compound & symmetry & case & functional & remark & result \\
\hline
α-Al$_{2}$O$_{3}$ & R-3c & C atom occupying an O lattice site neighboring a Mg atom occupying an Al lattice site, minimum-energy configuration at every charge state & r2SCAN meta-GGA & not checked against measurements & relaxation volume (charge +1, Fermi level at the valence band top) 8.6 Å³; relaxation volume (charge +1, Fermi level at the conduction band bottom) 16.5 Å³; slope of the formation energy with tensile biaxial strain in the (001) plane (charge +1, Fermi level at the valence band top) -222 meV/%; slope of the formation energy with tensile strain under uniaxial stress along [100] (charge +1, Fermi level at the valence band top, minimum over orientations) -178 meV/%; slope of the formation energy with tensile strain under uniaxial stress along [100] (charge +1, Fermi level at the valence band top, maximum over orientations) -27 meV/% \\
β-Ga$_{2}$O$_{3}$ & C2/m & vanadium atom occupying a Ga lattice site, minimum-energy configuration at every charge state & DD-r²SCAN & not checked against measurements & relaxation volume (charge 0) 1.9 Å³ \\